Simulation summary

When cubic ScNi5 (No. 216) is calculated with r2SCAN, the unscreened plasma energy of the conduction electrons is 3.19 eV, the lowest bulk plasmon energy is 9.37 eV, the plasmonic figure of merit −ε′/ε″ at 633 nm is 0.43, the total solar absorptance of an opaque surface is 34 %, the luminous transmittance T_lum for a 10 nm thin film is 22 % and the mean imaginary dielectric constant ε₂ due to interband transitions at wavelengths of 800 to 2500 nm is 61. When tetragonal Ti3Zn (No. 139) is calculated with r2SCAN, the unscreened plasma energy of the conduction electrons is 2.70 eV, the lowest bulk plasmon energy is 15.64 eV, the plasmonic figure of merit −ε′/ε″ at 633 nm is 0.09, the total solar absorptance of an opaque surface is 40 %, the luminous transmittance T_lum for a 10 nm thin film is 21 % and the mean imaginary dielectric constant ε₂ due to interband transitions at wavelengths of 800 to 2500 nm is 44. When tetragonal BaLaNiO4 (No. 107) is calculated with r2SCAN+U, the unscreened plasma energy of the conduction electrons is 2.09 eV, the lowest principal unscreened plasma frequency is 0.64 eV, the lowest bulk plasmon energy is 1.37 eV, the transparency bandwidth above the plasmon resonance is 0.00 eV, the total solar absorptance of an opaque surface is 77 % and the luminous transmittance T_lum for a 10 nm thin film is 80 %. When Y4SiSbTe2 (P2/m) is calculated with r2SCAN+rVV10, the unscreened plasma energy of the conduction electrons is 3.45 eV, the lowest principal unscreened plasma frequency is 3.29 eV, the lowest bulk plasmon energy is 0.93 eV, the transparency bandwidth above the plasmon resonance is 0.18 eV, the total solar absorptance of an opaque surface is 62 % and the luminous transmittance T_lum for a 10 nm thin film is 40 %.